extra W atom in organosilicate glass (SiCOH) with one methyl group to each Si, in the +2 charge state, mean over the most stable site of each cell | r²SCAN (remark: the glass is a bond-switching model) | Q_B(W) 1.97 e | total magnetisation 1.3 μB